- a shorted capacitor of polar (Pca21) Hf0.5Zr0.5O2 (001) between W(110) electrodes, 8 cation planes thick, ordered alloy, bcc W strained to fit the film, abrupt single-domain model, polarization counted from cubic fluorite, with 1 O removed for each outermost cation at its top interface, polarized away from the top interface: TASK on r²SCAN+rVV10 geometries (remark: not checked against measurements) top-interface CBO shift from the stoichiometric-interface value -0.13 eV